Computed values

Co(0001) + 4.8 Cl/nm² (adsorbed on the bare surface), removal of one surface atom as CoCl2(g), 0.63 nm^2 surface supercell | rev-vdW-DF2//r2SCAN+rVV10 (remark: not checked against measurements; an upper bound) | removal energy of the most easily removed site found, with surface species providing any ligands 5.80 eV
the reaction RuOF4* → RuF4* + O* on Ru(0001) precovered with 7.9 NH per nm², 1.02 nm² cell | harmonic transition-state theory on r2SCAN+rVV10//rev-vdW-DF2 (remark: the same calculation in rev-vdW-DF2 missed its lab check on clean surfaces' barriers; the layer rearranges into a higher form than its reference, and a lower one may exist; may be too fast, as any rise to the separated fragments isn't counted) | log10 kf(200 °C) in s⁻¹ 6.6 | log10 kf(300 °C) in s⁻¹ 7.8 | log10 kf(400 °C) in s⁻¹ 8.7 | log10 of the reactive sticking coefficient at 300 °C, neglecting site blocking by the layer 0.0
low-cristobalite SiO₂(101) carrying 4.9 single (Q³) SiOH groups per 100 Å², reaction O-Zr(NEtMe)3* → O-ZrH(NEtMe)2* + MeN=CHMe (β-hydride elimination; following O-H* + Zr(NEtMe)4 → O-Zr(NEtMe)3* + HNEtMe; the grafted Zr is bonded to one O and one OH of the surface), slab area 1.63 nm² per cell | transition-state theory on r2SCAN+rVV10 (remark: not checked against measurements; the products lie above the transition state) | log₁₀[k(100 °C)/s⁻¹] for the barrier-crossing step -6.7 | log₁₀[k(200 °C)/s⁻¹] for the barrier-crossing step -2.6 | log₁₀[k(300 °C)/s⁻¹] for the barrier-crossing step 0.1 | log₁₀[k(400 °C)/s⁻¹] for the barrier-crossing step 1.9
(2×1) Si(001) with H termination everywhere else, gain peak (mostly the symmetric Si-H stretch of SiH3 bonded to Ge) in the infrared difference spectrum (after less before, reacting groups only, field normal to the surface, 20 cm-1 line width) of the step SiH3Cl(g) → SiH3* + Cl* (at neighbouring atoms of two dimers in one row (bare Ge and bare Ge)), supercell cross-section 2.4 nm² | r2SCAN+rVV10 (remark: not checked against measurements; the product may have lower forms) | IR band strength gained per cell, quoted for a single line with the same peak height 20 km/mol